Simulation summary

Calculations on the (010) surface of W5Mo (Cmmm) (4.5 Å film) with rSCAN (remark: doubtful: it includes the strain energy of another functional's geometry) yield a surface energy per unit area of 3.22 J/m^2.
Calculations on YCoO<sub>3</sub>(11-20) surface (R-3c) (10.7 Å slab) with DFT (LDA) (remark: doubtful: it includes the strain energy of another functional's geometry) yield a surface energy per unit area of 1.78 J/m^2.
Calculations on FeB-type HfSi(100) surface (13.7 Å slab) with DFT-PBEsol yield a surface energy per unit area of 2.70 J/m^2.
Calculations on the (10-10) surface of Pb3SeTe2 (P-3m1) (3.9 Å film) with MACE-MPA-0 (machine-learned potential) yield a surface energy per unit area of 0.34 J/m^2.
With MACE-MPA-0 (machine-learned potential), we obtain for PtNiAl<sub>3</sub>(11-20) surface (P3m1) (8.3 Å slab) a surface energy per unit area of 1.40 J/m^2.
Calculations on Ga<sub>3</sub>AlN<sub>4</sub>(11-20) surface (P3m1) (6.3 Å slab) with DFT-PBEsol yield a surface energy per unit area of 1.98 J/m^2.
With PET-OMat-S (machine-learned potential), we obtain for Al<sub>2</sub>PAs(11-20) surface (R3m) (7.9 Å slab) a surface energy per unit area of 0.77 J/m^2.
With PET-OMat-S (machine-learned potential), we obtain for the (0001) surface of LiZn3 (P63/mmc) (6.6 Å film) a surface energy per unit area of 0.69 J/m^2.
With PET-MAD-S 1.6 (machine-learned potential), we obtain for ScGaN<sub>2</sub>(11-20) surface (P3m1) (8.4 Å slab) a surface energy per unit area of 1.50 J/m^2.
Calculations on the (010) surface of Pd4Co2Si3 (Amm2) (20.6 Å film) with SevenNet-0 (machine-learned potential) yield a surface energy per unit area of 1.65 J/m^2.
Calculations on α-quartz SiO<sub>2</sub>(10-10) surface (P3<sub>1</sub>21) (10.0 Å slab) with DFT (LDA) (remark: doubtful: it includes the strain energy of another functional's geometry) yield a surface energy per unit area of 2.10 J/m^2. As measured, it has a surface energy of 1.03 J/m² (quartz, single crystal, (10-10) face, fracture surface energy).
With SevenNet-l3i5 (machine-learned potential), we obtain for PbSnTe<sub>2</sub>(11-20) surface (R-3m) (9.2 Å slab) a surface energy per unit area of 0.21 J/m^2.
Calculations on LaAuAl<sub>3</sub>(100) surface (I4mm) (8.7 Å slab) with vdW-DF-cx (remark: doubtful: it includes the strain energy of another functional's geometry) yield a surface energy per unit area of 1.55 J/m^2.
With PET-MAD-S 1.6 (machine-learned potential), we obtain for NbW<sub>2</sub>Si<sub>6</sub>(100) surface (C2/m) (16.0 Å slab) a surface energy per unit area of 2.09 J/m^2.
Calculations on Ruddlesden-Popper Ba<sub>2</sub>PbO<sub>4</sub>(001) surface (13.3 Å slab) with optB88-vdW (remark: doubtful: it includes the strain energy of another functional's geometry) yield a surface energy per unit area of 0.84 J/m^2.
Calculations on o-HfO<sub>2</sub>(100) surface (Pca2<sub>1</sub>) (10.4 Å slab) with DFT (r2SCAN) (remark: doubtful: it includes the strain energy of another functional's geometry) yield a surface energy per unit area of 1.58 J/m^2.